α-silicon nitride, lithium interstitial by DD-RSH-CAM (remark: this charge state isn't settled) → r_min(Li–N), charge state q = -1 2.24 Å